Relaxed structures from a DFT study of O on C's site at the threading edge (a-type) dislocation in SiC (P63mc)

They can include metastable forms and reference structures, such as a clean host or a free molecule. Learned potentials proposed many of the starting structures, and made any amorphous part.

The defect in the perfect supercell (C239OSi240, charge +2), relaxed in r2SCAN:
480
Lattice="15.3883 -15.992 0 15.3883 15.992 0 0 0 10.0766" pbc="T T T"
Si 13.834 -13.318 0.009
Si 16.927 -13.21 0.033
Si 12.305 -10.657 0
Si 15.387 -10.643 0.003
Si 18.467 -10.643 0.003
Si 10.771 -7.995 -0.001
Si 13.85 -7.992 -0.001
Si 16.927 -7.987 -0.001
Si 20.005 -7.992 -0.001
Si 6.159 -5.333 -0.001
Si 9.235 -5.332 -0.001
Si 12.312 -5.33 -0.001
Si 15.389 -5.328 -0.001
Si 18.466 -5.327 -0.001
Si 24.619 -5.332 -0.001
Si 4.632 -2.675 0.003
Si 7.702 -2.669 -0.001
Si 10.775 -2.666 -0.001
Si 13.851 -2.665 -0.001
Si 16.927 -2.664 -0.001
Si 20.004 -2.665 -0.001
Si 23.079 -2.666 -0.001
Si 26.152 -2.669 -0.001
Si 3.179 -0.058 0.034
Si 30.676 -0.058 0.033
Si 6.172 -0.008 0.003
Si 9.238 -0.002 -0.001
Si 12.312 -0.001 -0.001
Si 15.389 0 -0.001
Si 18.465 0 -0.001
Si 24.617 -0.002 -0.001
Si 27.682 -0.008 0.003
Si 4.632 2.674 0.009
Si 7.701 2.668 0
Si 10.775 2.665 -0.001
Si 13.851 2.665 -0.001
Si 16.927 2.664 -0.001
Si 20.003 2.665 -0.001
Si 23.079 2.665 -0.001
Si 26.153 2.668 0
Si 6.161 5.335 0
Si 9.236 5.332 -0.001
Si 12.312 5.33 -0.001
Si 15.389 5.329 -0.001
Si 18.466 5.329 -0.001
Si 21.542 5.33 -0.001
Si 24.618 5.332 -0.001
Si 7.695 7.998 -0.001
Si 13.849 7.993 -0.001
Si 16.927 7.992 -0.001
Si 20.005 7.993 -0.001
Si 12.307 10.659 -0.001
Si 15.388 10.654 0
Si 18.467 10.654 0
Si 13.834 13.317 0.003
Si 16.927 13.309 0.009
C 13.847 -13.325 1.888
C 16.927 -13.344 1.873
C 12.309 -10.661 1.887
C 15.388 -10.665 1.888
C 18.466 -10.665 1.888
C 7.693 -7.995 1.887
C 10.771 -7.996 1.887
C 13.849 -7.998 1.887
C 16.927 -7.998 1.887
C 20.005 -7.998 1.887
C 6.153 -5.33 1.887
C 9.232 -5.331 1.887
C 12.31 -5.332 1.887
C 15.388 -5.332 1.887
C 18.466 -5.332 1.887
C 21.544 -5.332 1.887
C 24.622 -5.33 1.887
C 4.614 -2.664 1.888
C 7.693 -2.665 1.887
C 10.771 -2.666 1.887
C 13.849 -2.666 1.887
C 16.927 -2.666 1.888
C 20.005 -2.666 1.887
C 23.083 -2.666 1.887
C 26.162 -2.665 1.887
C 0.015 0.009 1.873
C 3.062 0.009 1.873
C 6.153 0.002 1.888
C 9.232 0.001 1.887
C 12.31 0 1.887
C 15.388 0 1.887
C 18.466 -0.001 1.887
C 21.544 0 1.887
C 24.623 0.001 1.887
C 27.702 0.002 1.887
C 4.619 2.667 1.889
C 7.695 2.666 1.887
C 10.772 2.666 1.887
C 13.85 2.665 1.887
C 16.927 2.665 1.887
C 20.005 2.665 1.887
C 23.082 2.666 1.887
C 26.159 2.666 1.887
C 6.157 5.331 1.887
C 9.234 5.331 1.887
C 12.311 5.331 1.887
C 15.389 5.33 1.887
C 18.466 5.33 1.887
C 21.543 5.331 1.887
C 24.62 5.331 1.887
C 7.695 7.996 1.887
C 10.773 7.997 1.887
C 13.85 7.996 1.887
C 16.927 7.995 1.887
C 20.004 7.996 1.887
C 12.312 10.662 1.887
C 15.389 10.661 1.887
C 18.465 10.661 1.887
C 13.852 13.328 1.888
C 16.927 13.324 1.889
Si 15.373 -14.206 2.518
Si 13.841 -11.541 2.521
Si 16.927 -11.532 2.52
Si 9.231 -8.883 2.519
Si 12.307 -8.88 2.519
Si 15.387 -8.876 2.52
Si 18.467 -8.876 2.52
Si 21.547 -8.88 2.519
Si 7.696 -6.221 2.519
Si 10.772 -6.218 2.519
Si 13.849 -6.216 2.519
Si 16.927 -6.214 2.519
Si 20.005 -6.216 2.519
Si 23.082 -6.218 2.519
Si 6.162 -3.559 2.52
Si 9.237 -3.555 2.519
Si 12.312 -3.553 2.519
Si 15.389 -3.552 2.519
Si 18.466 -3.552 2.519
Si 21.542 -3.553 2.519
Si 24.617 -3.555 2.519
Si 1.539 -0.906 2.518
Si 4.632 -0.897 2.52
Si 7.703 -0.891 2.52
Si 10.776 -0.889 2.519
Si 13.851 -0.888 2.519
Si 16.927 -0.888 2.519
Si 20.003 -0.888 2.519
Si 23.079 -0.889 2.519
Si 26.152 -0.891 2.52
Si 29.223 -0.897 2.52
Si 3.093 1.786 2.518
Si 6.167 1.78 2.521
Si 9.239 1.777 2.519
Si 12.314 1.776 2.519
Si 15.389 1.776 2.519
Si 18.465 1.776 2.519
Si 21.541 1.776 2.519
Si 24.615 1.777 2.519
Si 27.687 1.78 2.521
Si 7.7 4.445 2.519
Si 10.775 4.442 2.519
Si 13.851 4.441 2.519
Si 16.927 4.44 2.519
Si 20.003 4.441 2.519
Si 23.079 4.442 2.519
Si 26.154 4.445 2.519
Si 4.625 4.451 2.521
Si 9.235 7.109 2.519
Si 12.311 7.106 2.519
Si 15.388 7.104 2.519
Si 18.466 7.104 2.519
Si 21.543 7.106 2.519
Si 10.77 9.771 2.519
Si 13.848 9.768 2.519
Si 16.927 9.766 2.519
Si 20.007 9.767 2.519
Si 12.304 12.433 2.52
Si 15.385 12.427 2.521
Si 18.469 12.427 2.521
C 15.389 -14.215 4.41
C 16.927 -11.557 4.414
C 13.848 -11.55 4.413
C 9.232 -8.884 4.413
C 12.31 -8.884 4.413
C 15.389 -8.887 4.413
C 18.466 -8.887 4.413
C 21.544 -8.884 4.413
C 7.693 -6.218 4.413
C 10.771 -6.219 4.413
C 13.849 -6.22 4.413
C 16.927 -6.221 4.413
C 20.005 -6.22 4.413
C 23.083 -6.219 4.413
C 6.153 -3.552 4.413
C 9.232 -3.553 4.413
C 12.31 -3.554 4.413
C 15.388 -3.555 4.413
C 18.466 -3.555 4.413
C 21.544 -3.554 4.413
C 24.623 -3.553 4.413
C 1.539 -0.888 4.41
C 4.611 -0.885 4.415
C 7.692 -0.888 4.413
C 10.771 -0.889 4.413
C 13.849 -0.889 4.413
C 16.927 -0.889 4.413
C 20.005 -0.889 4.413
C 23.084 -0.889 4.413
C 26.163 -0.888 4.413
C 29.244 -0.885 4.414
C 3.077 1.777 4.41
C 6.156 1.778 4.413
C 9.233 1.777 4.413
C 12.311 1.776 4.413
C 15.388 1.776 4.413
C 18.466 1.776 4.413
C 21.544 1.776 4.413
C 24.621 1.777 4.413
C 27.698 1.778 4.413
C 4.618 4.442 4.413
C 7.695 4.443 4.413
C 10.773 4.442 4.413
C 13.85 4.442 4.413
C 16.927 4.442 4.413
C 20.005 4.442 4.413
C 23.082 4.442 4.413
C 26.159 4.443 4.413
C 9.234 7.108 4.413
C 12.311 7.108 4.413
C 15.388 7.107 4.413
C 18.466 7.107 4.413
C 21.543 7.108 4.413
C 10.773 9.774 4.413
C 13.85 9.773 4.413
C 16.927 9.772 4.413
C 20.004 9.773 4.413
C 12.313 12.44 4.413
C 15.389 12.438 4.413
C 18.465 12.438 4.413
Si 13.838 -13.32 5.032
Si 16.927 -13.326 5.022
Si 12.303 -10.656 5.036
Si 15.382 -10.656 5.035
Si 18.472 -10.656 5.035
Si 7.692 -7.997 5.037
Si 10.768 -7.994 5.037
Si 13.846 -7.993 5.037
Si 16.927 -7.992 5.037
Si 20.008 -7.993 5.037
Si 6.155 -5.335 5.037
Si 9.233 -5.331 5.037
Si 12.31 -5.33 5.037
Si 15.388 -5.329 5.037
Si 18.466 -5.329 5.037
Si 21.544 -5.33 5.037
Si 24.622 -5.331 5.037
Si 4.618 -2.673 5.035
Si 7.697 -2.667 5.037
Si 10.774 -2.665 5.037
Si 13.85 -2.665 5.037
Si 16.927 -2.665 5.037
Si 20.004 -2.665 5.037
Si 23.081 -2.665 5.037
Si 26.157 -2.667 5.037
Si 0 0 5.022
Si 3.078 0 5.022
Si 6.163 0.003 5.035
Si 9.238 0.001 5.037
Si 12.313 0 5.037
Si 15.389 0 5.037
Si 18.465 0 5.037
Si 21.541 0 5.037
Si 24.617 0.001 5.037
Si 27.691 0.003 5.035
Si 4.628 2.672 5.032
Si 7.703 2.669 5.036
Si 10.777 2.666 5.037
Si 13.851 2.665 5.037
Si 16.927 2.664 5.037
Si 20.003 2.664 5.037
Si 23.078 2.666 5.037
Si 26.151 2.669 5.036
Si 6.163 5.336 5.036
Si 9.239 5.333 5.037
Si 12.313 5.33 5.037
Si 15.389 5.328 5.037
Si 18.465 5.328 5.037
Si 21.541 5.33 5.037
Si 24.616 5.333 5.037
Si 7.698 7.998 5.037
Si 10.774 7.995 5.037
Si 13.85 7.992 5.037
Si 16.927 7.99 5.037
Si 20.004 7.992 5.037
Si 12.31 10.658 5.037
Si 15.388 10.652 5.036
Si 18.466 10.652 5.036
Si 13.848 13.319 5.035
Si 16.927 13.314 5.032
C 13.849 -13.326 6.925
C 16.927 -13.332 6.944
C 12.31 -10.661 6.925
C 15.39 -10.665 6.925
C 18.464 -10.665 6.925
C 7.693 -7.995 6.926
C 10.771 -7.996 6.926
C 13.85 -7.998 6.926
C 16.927 -7.998 6.926
C 20.004 -7.998 6.926
C 6.154 -5.329 6.926
C 9.232 -5.33 6.926
C 12.311 -5.332 6.926
C 15.388 -5.332 6.926
C 18.466 -5.332 6.926
C 21.544 -5.332 6.926
C 24.622 -5.33 6.926
C 4.614 -2.662 6.925
C 7.692 -2.664 6.926
C 10.771 -2.666 6.926
C 13.849 -2.666 6.926
C 16.927 -2.666 6.926
C 20.005 -2.666 6.926
C 23.083 -2.666 6.926
C 26.162 -2.664 6.926
C 0.005 0.003 6.944
C 3.073 0.003 6.944
C 6.152 0 6.925
C 9.231 0 6.926
C 12.31 -0.001 6.926
C 15.388 -0.001 6.926
C 18.466 -0.001 6.926
C 21.545 -0.001 6.926
C 24.623 0 6.926
C 27.703 0 6.925
C 4.617 2.666 6.925
C 7.695 2.666 6.925
C 10.772 2.665 6.926
C 13.85 2.665 6.926
C 16.927 2.665 6.926
C 20.005 2.665 6.926
C 23.082 2.665 6.926
C 26.16 2.666 6.925
C 6.156 5.331 6.925
C 9.234 5.331 6.926
C 12.311 5.331 6.926
C 15.388 5.33 6.926
C 18.466 5.33 6.926
C 21.543 5.331 6.926
C 24.621 5.331 6.926
C 7.695 7.996 6.926
C 10.773 7.997 6.926
C 13.85 7.996 6.926
C 16.927 7.996 6.926
C 20.005 7.996 6.926
C 12.312 10.663 6.926
C 15.389 10.661 6.925
C 18.466 10.661 6.925
C 13.852 13.33 6.925
C 16.927 13.326 6.925
Si 1.539 0.889 7.436
Si 15.374 -12.43 7.546
Si 18.48 -12.43 7.546
Si 3.078 -1.793 7.546
Si 4.631 0.896 7.546
Si 29.223 0.896 7.546
Si 15.388 14.199 7.546
Si 12.3 -12.432 7.554
Si 10.766 -9.77 7.556
Si 13.844 -9.769 7.554
Si 16.927 -9.767 7.554
Si 20.01 -9.769 7.554
Si 9.231 -7.107 7.557
Si 12.309 -7.106 7.556
Si 15.387 -7.104 7.556
Si 18.467 -7.104 7.556
Si 21.546 -7.106 7.556
Si 4.617 -4.449 7.554
Si 7.696 -4.444 7.556
Si 10.773 -4.442 7.557
Si 13.85 -4.441 7.557
Si 16.927 -4.441 7.557
Si 20.005 -4.441 7.557
Si 23.082 -4.442 7.557
Si 26.159 -4.444 7.556
Si 6.161 -1.78 7.554
Si 9.236 -1.778 7.556
Si 12.312 -1.777 7.557
Si 15.389 -1.776 7.557
Si 18.466 -1.776 7.557
Si 21.542 -1.777 7.557
Si 24.618 -1.778 7.556
Si 27.694 -1.78 7.554
Si 7.701 0.891 7.554
Si 10.775 0.889 7.556
Si 13.851 0.888 7.557
Si 16.927 0.888 7.557
Si 20.003 0.888 7.557
Si 23.079 0.889 7.556
Si 26.153 0.891 7.554
Si 6.166 3.56 7.554
Si 9.239 3.556 7.556
Si 12.314 3.554 7.557
Si 15.389 3.552 7.557
Si 18.465 3.552 7.557
Si 21.541 3.553 7.557
Si 24.615 3.556 7.556
Si 7.7 6.222 7.556
Si 10.775 6.22 7.557
Si 13.851 6.217 7.557
Si 16.927 6.215 7.557
Si 20.004 6.217 7.557
Si 23.079 6.219 7.557
Si 9.235 8.885 7.557
Si 12.312 8.882 7.556
Si 15.388 8.878 7.556
Si 18.466 8.878 7.556
Si 21.543 8.882 7.556
Si 13.849 11.543 7.554
Si 16.927 11.538 7.554
C 15.391 -12.46 9.446
C 18.463 -12.46 9.445
C 13.851 -9.78 9.45
C 20.003 -9.78 9.45
C 4.611 -4.437 9.45
C 3.061 -1.764 9.446
O 1.538 0.888 9.443
C 4.597 0.897 9.446
C 7.687 0.89 9.45
C 26.167 0.89 9.45
C 29.258 0.896 9.445
C 13.855 11.555 9.45
C 15.405 14.228 9.445
C 12.313 -12.44 9.45
C 10.772 -9.774 9.451
C 16.927 -9.777 9.451
C 9.232 -7.108 9.451
C 12.311 -7.111 9.451
C 15.388 -7.11 9.451
C 18.466 -7.11 9.451
C 21.543 -7.111 9.451
C 7.693 -4.441 9.451
C 10.772 -4.443 9.451
C 13.849 -4.443 9.451
C 16.927 -4.443 9.451
C 20.005 -4.443 9.451
C 23.083 -4.443 9.451
C 26.162 -4.441 9.451
C 6.152 -1.775 9.451
C 9.232 -1.777 9.451
C 12.31 -1.777 9.451
C 15.388 -1.778 9.451
C 18.466 -1.778 9.451
C 21.544 -1.777 9.451
C 24.623 -1.777 9.451
C 27.702 -1.775 9.45
C 10.769 0.889 9.451
C 13.848 0.888 9.451
C 16.927 0.888 9.451
C 20.006 0.888 9.451
C 23.085 0.889 9.451
C 6.153 3.552 9.45
C 9.232 3.554 9.451
C 12.31 3.554 9.451
C 15.388 3.554 9.451
C 18.466 3.554 9.451
C 21.544 3.554 9.451
C 24.622 3.554 9.451
C 7.694 6.218 9.451
C 10.773 6.22 9.451
C 13.85 6.22 9.451
C 16.927 6.219 9.451
C 20.004 6.22 9.451
C 23.082 6.22 9.451
C 9.234 8.884 9.451
C 12.313 8.887 9.451
C 15.389 8.886 9.451
C 18.465 8.886 9.451
C 21.542 8.887 9.451
C 16.927 11.553 9.45
Si 7.694 -7.996 10.075
Si 21.542 -5.33 10.075
Si 21.542 -0.001 10.075
Si 10.772 7.996 10.075

The defect in the perfect supercell (C239OSi240, charge +2), relaxed in r2SCAN:
480
Lattice="15.3883 -15.992 0 15.3883 15.992 0 0 0 10.0766" pbc="T T T"
Si 13.85 -2.664 -0.001
Si 16.926 -2.664 -0.001
Si 12.312 0 -0.001
Si 15.388 0 -0.001
Si 18.465 0 -0.001
Si 10.773 2.665 -0.001
Si 13.85 2.664 -0.001
Si 16.927 2.664 -0.001
Si 20.003 2.665 -0.001
Si 9.234 5.331 -0.001
Si 12.311 5.329 -0.001
Si 15.388 5.329 -0.001
Si 18.466 5.329 -0.001
Si 21.543 5.331 -0.001
Si 13.849 7.993 -0.001
Si 16.928 7.993 -0.001
C 13.854 -13.35 1.88
C 16.922 -13.35 1.88
C 12.312 -10.67 1.886
C 15.388 -10.665 1.886
C 18.464 -10.67 1.886
C 7.694 -7.997 1.887
C 10.773 -7.999 1.887
C 13.849 -7.998 1.887
C 16.927 -7.998 1.887
C 20.003 -7.999 1.887
C 6.154 -5.33 1.887
C 9.233 -5.332 1.887
C 12.31 -5.332 1.887
C 15.388 -5.332 1.887
C 18.466 -5.332 1.887
C 21.543 -5.332 1.887
C 24.622 -5.33 1.887
C 4.614 -2.664 1.886
C 7.693 -2.665 1.887
C 10.771 -2.666 1.887
C 13.849 -2.666 1.888
C 16.927 -2.666 1.888
C 20.005 -2.666 1.887
C 23.083 -2.665 1.887
C 26.162 -2.664 1.886
O 0 0 1.885
C 3.056 0.007 1.88
C 6.148 0.002 1.886
C 9.23 0 1.887
C 12.309 0 1.888
C 15.388 0 1.888
C 18.467 0 1.888
C 21.547 0 1.887
C 24.629 0.002 1.886
C 27.721 0.007 1.88
C 4.613 2.663 1.887
C 7.692 2.665 1.887
C 10.771 2.666 1.888
C 13.849 2.666 1.888
C 16.927 2.666 1.888
C 20.005 2.666 1.888
C 23.084 2.665 1.887
C 26.164 2.663 1.887
C 6.154 5.329 1.887
C 9.233 5.331 1.888
C 12.311 5.332 1.888
C 15.388 5.331 1.888
C 18.465 5.332 1.888
C 21.543 5.331 1.888
C 24.622 5.329 1.887
C 7.694 7.996 1.887
C 10.773 7.999 1.887
C 13.85 7.998 1.888
C 16.926 7.998 1.888
C 20.003 7.999 1.887
C 12.316 10.667 1.886
C 15.388 10.666 1.887
C 18.46 10.667 1.886
C 13.866 13.342 1.88
C 16.91 13.342 1.88
Si 13.849 -11.533 2.523
Si 16.927 -11.533 2.523
Si 9.232 -8.884 2.519
Si 12.311 -8.881 2.519
Si 15.388 -8.876 2.519
Si 18.465 -8.881 2.519
Si 21.544 -8.884 2.519
Si 7.697 -6.221 2.519
Si 10.773 -6.219 2.519
Si 13.849 -6.216 2.519
Si 16.927 -6.216 2.519
Si 20.003 -6.219 2.519
Si 23.08 -6.221 2.519
Si 6.163 -3.558 2.519
Si 9.237 -3.555 2.519
Si 12.312 -3.553 2.519
Si 15.388 -3.552 2.519
Si 18.464 -3.553 2.519
Si 21.54 -3.555 2.519
Si 24.613 -3.558 2.519
Si 4.632 -0.897 2.523
Si 7.698 -0.891 2.519
Si 10.773 -0.889 2.519
Si 13.85 -0.888 2.519
Si 16.927 -0.888 2.519
Si 20.003 -0.889 2.519
Si 23.078 -0.89 2.519
Si 26.145 -0.897 2.523
Si 3.091 1.784 2.527
Si 6.161 1.779 2.52
Si 9.236 1.777 2.519
Si 12.312 1.776 2.519
Si 15.388 1.776 2.519
Si 18.465 1.776 2.519
Si 21.541 1.777 2.519
Si 24.615 1.779 2.52
Si 27.686 1.784 2.527
Si 4.621 4.445 2.52
Si 7.697 4.444 2.519
Si 10.773 4.442 2.519
Si 13.85 4.441 2.519
Si 16.927 4.441 2.519
Si 20.003 4.442 2.519
Si 23.079 4.444 2.519
Si 26.155 4.445 2.52
Si 9.233 7.108 2.519
Si 12.31 7.105 2.52
Si 15.388 7.104 2.52
Si 18.466 7.105 2.519
Si 21.543 7.107 2.519
Si 10.768 9.771 2.519
Si 13.849 9.767 2.52
Si 16.927 9.767 2.52
Si 20.008 9.771 2.52
Si 12.296 12.43 2.523
Si 15.388 12.423 2.527
Si 18.481 12.43 2.523
Si 15.388 -14.105 2.553
Si 1.635 -0.944 2.553
Si 29.141 -0.944 2.553
C 15.388 -14.226 4.399
C 13.85 -11.553 4.413
C 16.926 -11.553 4.413
C 9.233 -8.885 4.413
C 12.311 -8.886 4.413
C 15.388 -8.886 4.413
C 18.465 -8.886 4.413
C 21.544 -8.885 4.413
C 7.694 -6.219 4.413
C 10.772 -6.22 4.413
C 13.849 -6.22 4.413
C 16.927 -6.22 4.413
C 20.004 -6.22 4.413
C 23.083 -6.219 4.413
C 6.154 -3.553 4.413
C 9.232 -3.554 4.413
C 12.31 -3.554 4.413
C 15.388 -3.555 4.413
C 18.466 -3.554 4.413
C 21.544 -3.554 4.413
C 24.622 -3.553 4.413
C 1.529 -0.883 4.399
C 4.614 -0.888 4.413
C 7.693 -0.889 4.413
C 10.771 -0.889 4.413
C 13.849 -0.889 4.413
C 16.927 -0.889 4.413
C 20.005 -0.889 4.413
C 23.084 -0.889 4.413
C 26.163 -0.888 4.413
C 29.247 -0.883 4.399
C 3.08 1.778 4.414
C 6.156 1.777 4.413
C 9.233 1.777 4.413
C 12.31 1.777 4.413
C 15.388 1.777 4.414
C 18.466 1.777 4.413
C 21.543 1.777 4.413
C 24.621 1.777 4.413
C 27.697 1.778 4.414
C 4.617 4.442 4.413
C 7.694 4.443 4.413
C 10.772 4.442 4.413
C 13.849 4.442 4.414
C 16.927 4.442 4.414
C 20.004 4.442 4.413
C 23.082 4.442 4.413
C 26.16 4.442 4.413
C 9.233 7.108 4.413
C 12.311 7.108 4.414
C 15.388 7.108 4.414
C 18.466 7.108 4.413
C 21.543 7.108 4.413
C 10.772 9.774 4.413
C 13.849 9.773 4.413
C 16.927 9.773 4.414
C 20.004 9.774 4.413
C 12.313 12.441 4.413
C 15.388 12.436 4.414
C 18.464 12.441 4.413
Si 13.833 -13.318 5.04
Si 16.943 -13.318 5.04
Si 12.304 -10.656 5.038
Si 15.388 -10.654 5.039
Si 18.472 -10.656 5.038
Si 7.693 -7.996 5.037
Si 10.77 -7.994 5.037
Si 13.848 -7.992 5.037
Si 16.928 -7.992 5.037
Si 20.007 -7.994 5.037
Si 6.157 -5.333 5.038
Si 9.234 -5.331 5.037
Si 12.311 -5.329 5.037
Si 15.388 -5.329 5.037
Si 18.465 -5.329 5.037
Si 21.542 -5.331 5.037
Si 24.619 -5.333 5.037
Si 4.623 -2.669 5.039
Si 7.698 -2.666 5.037
Si 10.774 -2.665 5.037
Si 13.85 -2.665 5.037
Si 16.926 -2.665 5.037
Si 20.003 -2.665 5.037
Si 23.078 -2.666 5.037
Si 26.153 -2.669 5.039
Si 0 0 5.037
Si 3.093 0.009 5.04
Si 6.164 0.003 5.038
Si 9.237 0.001 5.037
Si 12.312 0 5.037
Si 15.388 0 5.037
Si 18.464 0 5.037
Si 21.539 0.001 5.037
Si 24.612 0.002 5.038
Si 27.683 0.009 5.04
Si 4.629 2.672 5.039
Si 7.701 2.668 5.038
Si 10.775 2.665 5.038
Si 13.85 2.664 5.038
Si 16.926 2.664 5.038
Si 20.002 2.665 5.038
Si 23.076 2.668 5.038
Si 26.147 2.672 5.039
Si 6.161 5.334 5.038
Si 9.236 5.331 5.038
Si 12.312 5.328 5.038
Si 15.388 5.327 5.038
Si 18.465 5.328 5.038
Si 21.54 5.331 5.038
Si 24.616 5.334 5.038
Si 7.695 7.996 5.037
Si 10.772 7.993 5.037
Si 13.849 7.989 5.038
Si 16.927 7.989 5.038
Si 20.004 7.993 5.037
Si 15.388 10.647 5.039
Si 12.309 10.653 5.038
Si 18.467 10.653 5.038
Si 13.85 13.309 5.04
Si 16.927 13.309 5.04
C 13.852 -13.329 6.926
C 16.924 -13.329 6.926
C 12.311 -10.662 6.926
C 15.388 -10.661 6.925
C 18.465 -10.662 6.926
C 7.694 -7.996 6.926
C 10.772 -7.997 6.926
C 13.85 -7.996 6.925
C 16.927 -7.996 6.925
C 20.004 -7.997 6.926
C 6.156 -5.331 6.926
C 9.233 -5.331 6.926
C 12.311 -5.331 6.926
C 15.388 -5.331 6.926
C 18.465 -5.331 6.926
C 21.543 -5.331 6.926
C 24.621 -5.331 6.926
C 4.617 -2.666 6.925
C 7.694 -2.666 6.926
C 10.772 -2.666 6.926
C 13.849 -2.666 6.926
C 16.927 -2.666 6.926
C 20.004 -2.666 6.926
C 23.082 -2.666 6.926
C 26.159 -2.666 6.925
C 0 0 6.921
C 3.075 -0.001 6.926
C 6.154 -0.001 6.926
C 9.232 0 6.926
C 12.31 0 6.926
C 15.388 0 6.926
C 18.466 0 6.926
C 21.544 0 6.926
C 24.622 -0.001 6.926
C 27.701 -0.001 6.926
C 4.616 2.665 6.926
C 7.694 2.665 6.926
C 10.771 2.665 6.926
C 13.849 2.665 6.926
C 16.927 2.665 6.926
C 20.005 2.665 6.926
C 23.082 2.665 6.926
C 26.16 2.665 6.926
C 6.155 5.33 6.926
C 9.233 5.331 6.926
C 12.31 5.331 6.926
C 15.388 5.331 6.926
C 18.466 5.331 6.926
C 21.543 5.331 6.926
C 24.621 5.33 6.926
C 7.694 7.996 6.926
C 10.772 7.997 6.926
C 13.849 7.996 6.926
C 16.927 7.996 6.926
C 20.005 7.997 6.926
C 12.31 10.662 6.926
C 15.388 10.662 6.926
C 18.466 10.662 6.926
C 13.849 13.33 6.926
C 16.927 13.33 6.926
Si 1.546 0.892 7.54
Si 29.23 0.892 7.54
Si 15.388 14.207 7.54
Si 12.303 -12.432 7.554
Si 15.388 -12.428 7.552
Si 18.473 -12.432 7.554
Si 10.768 -9.77 7.557
Si 13.847 -9.767 7.556
Si 16.929 -9.767 7.556
Si 20.008 -9.77 7.557
Si 9.233 -7.107 7.557
Si 12.31 -7.105 7.557
Si 15.388 -7.104 7.557
Si 18.466 -7.105 7.557
Si 21.543 -7.107 7.557
Si 4.621 -4.447 7.556
Si 7.697 -4.444 7.557
Si 10.773 -4.442 7.557
Si 13.85 -4.441 7.557
Si 16.927 -4.441 7.557
Si 20.003 -4.442 7.557
Si 23.079 -4.444 7.557
Si 26.155 -4.447 7.556
Si 3.087 -1.782 7.552
Si 6.162 -1.778 7.556
Si 9.237 -1.777 7.557
Si 12.312 -1.776 7.557
Si 15.388 -1.776 7.557
Si 18.464 -1.776 7.557
Si 21.54 -1.777 7.557
Si 24.614 -1.778 7.556
Si 27.689 -1.782 7.552
Si 4.626 0.891 7.554
Si 7.7 0.89 7.557
Si 10.774 0.889 7.557
Si 13.85 0.888 7.557
Si 16.926 0.888 7.557
Si 20.002 0.889 7.557
Si 23.077 0.89 7.557
Si 26.15 0.891 7.554
Si 6.162 3.557 7.557
Si 9.236 3.554 7.557
Si 12.312 3.553 7.558
Si 15.388 3.552 7.558
Si 18.464 3.553 7.558
Si 21.54 3.554 7.557
Si 24.615 3.557 7.557
Si 7.696 6.22 7.557
Si 10.773 6.217 7.557
Si 13.85 6.215 7.558
Si 16.927 6.215 7.558
Si 20.003 6.217 7.557
Si 23.08 6.22 7.557
Si 9.232 8.882 7.557
Si 12.31 8.879 7.557
Si 15.388 8.877 7.558
Si 18.467 8.879 7.557
Si 21.544 8.882 7.557
Si 13.847 11.54 7.554
Si 16.929 11.54 7.554
C 15.388 -12.437 9.448
C 3.079 -1.778 9.448
C 27.697 -1.778 9.448
C 12.313 -12.442 9.451
C 18.463 -12.442 9.451
C 10.773 -9.775 9.451
C 13.849 -9.774 9.451
C 16.927 -9.774 9.451
C 20.003 -9.775 9.451
C 9.234 -7.109 9.451
C 12.311 -7.108 9.451
C 15.388 -7.108 9.451
C 18.465 -7.108 9.451
C 21.543 -7.109 9.451
C 4.617 -4.442 9.451
C 7.694 -4.443 9.451
C 10.772 -4.443 9.451
C 13.849 -4.443 9.451
C 16.927 -4.443 9.451
C 20.004 -4.443 9.451
C 23.082 -4.443 9.451
C 26.16 -4.442 9.451
C 6.155 -1.777 9.451
C 9.233 -1.777 9.451
C 12.31 -1.777 9.452
C 15.388 -1.777 9.452
C 18.466 -1.777 9.451
C 21.544 -1.777 9.451
C 24.621 -1.777 9.451
C 1.536 0.887 9.465
C 4.612 0.888 9.451
C 7.692 0.888 9.452
C 10.771 0.889 9.452
C 13.849 0.889 9.452
C 16.927 0.889 9.452
C 20.006 0.889 9.452
C 23.084 0.888 9.452
C 26.164 0.888 9.451
C 29.24 0.887 9.465
C 6.153 3.552 9.452
C 9.232 3.554 9.452
C 12.31 3.554 9.452
C 15.388 3.554 9.452
C 18.466 3.554 9.452
C 21.544 3.554 9.452
C 24.623 3.552 9.452
C 7.693 6.218 9.452
C 10.772 6.22 9.452
C 13.849 6.22 9.452
C 16.927 6.22 9.452
C 20.005 6.22 9.452
C 23.083 6.218 9.452
C 9.232 8.884 9.451
C 12.311 8.886 9.452
C 15.388 8.887 9.452
C 18.465 8.886 9.452
C 21.544 8.884 9.451
C 13.851 11.554 9.451
C 16.926 11.554 9.451
C 15.388 14.218 9.465
Si 0 0 9.934
Si 13.85 -13.31 10.063
Si 16.926 -13.31 10.063
Si 12.31 -10.656 10.072
Si 18.467 -10.656 10.072
Si 15.388 -10.649 10.071
Si 7.695 -7.997 10.075
Si 10.772 -7.994 10.075
Si 13.849 -7.99 10.074
Si 16.927 -7.99 10.074
Si 20.004 -7.994 10.075
Si 6.16 -5.334 10.075
Si 9.236 -5.331 10.075
Si 12.312 -5.329 10.075
Si 15.388 -5.328 10.075
Si 18.465 -5.329 10.075
Si 21.54 -5.331 10.075
Si 24.616 -5.334 10.075
Si 4.627 -2.671 10.072
Si 7.7 -2.668 10.075
Si 10.774 -2.665 10.075
Si 20.002 -2.665 10.075
Si 23.076 -2.668 10.075
Si 26.149 -2.672 10.072
Si 3.092 -0.009 10.063
Si 6.161 -0.002 10.072
Si 9.236 -0.001 10.075
Si 21.54 -0.001 10.075
Si 24.615 -0.002 10.072
Si 27.684 -0.009 10.063
Si 4.621 2.668 10.074
Si 7.697 2.666 10.075
Si 23.079 2.666 10.075
Si 26.155 2.668 10.073
Si 6.157 5.332 10.075
Si 24.619 5.332 10.075
Si 7.692 7.995 10.075
Si 10.77 7.994 10.075
Si 20.006 7.994 10.075
Si 12.306 10.657 10.072
Si 15.388 10.656 10.074
Si 18.471 10.657 10.072
Si 13.835 13.319 10.063
Si 16.942 13.319 10.063
